InGaAs2, recoiling Ga atom, CuAu-ordered zinc blende structure, bonded to 4 As, 144-atom cell at 0 K, kicked about 3° off [111], 5° from pointing at a bonded neighbour, on a line that passes 0.2 Å from the As atom 2.5 Å ahead / r2SCAN molecular dynamics / maximum PKA displacement at a recoil energy of 15.7 eV 1.07 Å / maximum PKA displacement at a recoil energy of 17.2 eV 1.10 Å
HfO2, recoiling Hf atom, monoclinic baddeleyite, a < b < c, β = 99°, bonded to 7 O, 192-atom supercell at 0 K, recoil about 3° off a bond axis, pointing towards that neighbour, 3° from pointing at a bonded neighbour, 112° from the c axis, impact parameter 0.2 Å to the O atom 2.0 Å ahead / r2SCAN molecular dynamics / maximum PKA displacement at a recoil energy of 11.9 eV 1.12 Å / maximum PKA displacement at a recoil energy of 17.2 eV 1.38 Å / maximum PKA displacement at a recoil energy of 20.6 eV 1.53 Å / maximum PKA displacement at a recoil energy of 24.8 eV 1.73 Å / maximum PKA displacement at a recoil energy of 29.7 eV 1.98 Å / maximum PKA displacement at a recoil energy of 35.7 eV 2.44 Å